DFT results

At the SOGGA level, a neutral Ni-on-Sn antisite in Hf2Ni9Sn (P4/mmm) (48-atom cell) shows a density of states within about 0.4 eV of the Fermi level of 0.720 states/eV per atom, a spin polarisation near the Fermi level of -8.37 %, a net spin moment of the cell of 1.319 μB and a largest spin moment on one atom of 0.616 μB. At the r2SCAN meta-GGA level, V10CuAu (C2/m) shows a mean distance from Au to its 14 nearest neighbours of 2.798 Å and a mean distance from Cu to its 14 nearest neighbours of 2.782 Å. At the r2SCAN meta-GGA level, the (112̄0) surface plane of AlB₃P₂As₂ (P3m1) (slab thickness = 8.4 Å) shows a mean distance to the nearest neighbour of 2.020 Å, a distance between the film's outermost nuclei of 8.188 Å and a shortest distance between two atoms of 1.848 Å. According to HISS, GeSi₅ (R32) has a calculated smallest direct gap of 1.825 eV. According to HSE06 hybrid DFT, the Sn_Ge⁰ defect (site 2 of 2) in Sn₅Ge₂Si₃ (Imm2) (pure-element reservoirs, 30-atom supercell) (remark: doubtful: it includes the strain energy of another functional's geometry) has a defect formation energy of 0.01 eV. According to DFT-LDA, Hf substituting for La in LaRuFeP2 (I-4m2) (1 in 5) (remark: doubtful: it includes the strain energy of another functional's geometry) has a substitution energy of 1.77 eV. At the vdW-DF2 level, CuZnOS (P3m1) (remark: doubtful: it includes the strain energy of another functional's geometry) shows an energy of formation of -0.82 eV/atom. According to HSEsol, Cd2ZnSeTe2 (I-4m2) has a calculated band gap of 1.37 eV. According to DFT (PBEsol), NbZr₂HfN₄ (P4/mmm) has a volume of 11.4 Å³/atom. According to r²SCAN+SOC, the (112̄0) surface plane of BiAgBa (P6̄m2) (slab thickness = 12.2 Å) (remark: doubtful: it includes the strain energy of another functional's geometry) has a surface energy of 0.64 J/m2. According to HSE12s, the N_C defect in AlV₄C₂P (P6̄m2) (1-in-8 replacement) has a density of states within about 0.4 eV of the Fermi level of 0.339 states/eV per atom. According to r²SCAN+rVV10, MoW₃Se₂Te₆ (P6̄m2) has a lattice constant a of 3.474 Å and a lattice constant c of 27.93 Å. According to r2SCAN meta-GGA, Ru₃Ca₂O₁₀ (C2/m) has a density of states within about 0.4 eV of the Fermi level of 0.566 states/eV per atom. At the DFT (PBEsol) level, Li₂RbAsCl₆ (R3̄) (remark: doubtful) shows a hole mass (harmonic mean over directions) of 3.547 m_e. According to rev-vdW-DF2, a sheet of Sn3PtS8 (R-3m) (1 layer) has a calculated smallest direct gap of 1.577 eV. At the r2SCAN meta-GGA level, the (112̄0) surface plane of Ti₂Hf₂C₃N (R3̄m) (slab thickness = 4.7 Å) shows a surface energy of 3.65 J/m2. At the r2SCAN meta-GGA level, ZnHg₂Cd₂Se₃S₂ (Cm) shows a mean electron mass of 0.06 m_e. According to r2SCAN meta-GGA, Mn8Co (I4/mmm) (remark: not the ground state; doubtful) has a density of states within about 0.2 eV of the Fermi level of 1.469 states/eV per atom, a shear modulus (Hill average) of 130.6 GPa, a Young's modulus (Hill average) of 343.4 GPa, an elastic constant C11 of 523.2 GPa, an elastic constant C12 of 141.1 GPa and an elastic constant C13 of 260.4 GPa. At the HSE06 hybrid DFT level, AgAsO₃ (R3̄) (remark: doubtful: it includes the strain energy of another functional's geometry) shows an energy of formation of -0.94 eV/atom. According to r2SCAN meta-GGA, inverse Heusler CoFe₂Ge has a density of states within about 0.2 eV of the Fermi level of 0.662 states/eV per atom, a mean Fermi velocity of 3.664 10⁵ m/s, a spin polarisation near the Fermi level of -38.43 % and a largest spin moment on one atom of 2.851 μB. At the SOGGA level, the Si_Al defect in AlSc₄N₃ (P6₃/mmc) (dopant: Si, 16.7%) shows a density of states within about 0.4 eV of the Fermi level of 0.264 states/eV per atom. According to DFT (PBEsol), NbTaYLaO₈ (C2) has an energy of formation of -3.30 eV/atom. At the DFT (PBEsol) level, Ta4WC5 (C2/m) shows a volume of 10.8 Å³/atom. At the HSE12s level, Cu₁₂PtCo (R3̄) (remark: not the ground state; doubtful: it includes the strain energy of another functional's geometry) shows an energy of mixing from PtCu6 and CoCu6 in the R-3 structure of 1.225 meV/atom. At the optB88-vdW level, the (110) surface plane of ZnAg₄Ca₅ (P4/mmm) (slab thickness = 10.3 Å) shows a work function of 3.01 eV. According to DFT (PBEsol), the (110) surface plane of Pt₃RhNb₄ (P4/mmm) (slab thickness = 3.9 Å) has a work function of 4.35 eV. According to SevenNet-l3i5 (machine-learned potential), the Hf_Ta defect in MoW₆Ta (P4/mmm) (1-in-4 replacement) has a substitution energy of 0.25 eV. At the HISS+SOC level, a sheet of Tl2ZrBr6 (R-3) (3 layers) shows a calculated band gap of 3.99 eV. At the vdW-DF2 level, the (112̄0) surface plane of Cu₅NiRu₂ (P3m1) (slab thickness = 6.4 Å) (remark: doubtful: it includes the strain energy of another functional's geometry) shows a surface energy of 1.54 J/m2. According to HISS, Cu substituting for Pd (site 2 of 4) in Pd9AgSn2 (P4/mmm) (1 in 18) has a density of states within about 0.4 eV of the Fermi level of 0.356 states/eV per atom. At the DFT (PBEsol) level, BeCN₂ (I4̄m2) shows a lattice constant a of 2.960 Å, a lattice constant c of 8.593 Å, a density of 2.163 g/cm³, a mean distance to the nearest neighbour of 1.357 Å and a mean distance from Be to its 4 nearest neighbours of 1.743 Å. According to HSE06 hybrid DFT, Ta₂SrBaN₂O₄ (Cm) (remark: doubtful) has an energy of formation of -2.51 eV/atom.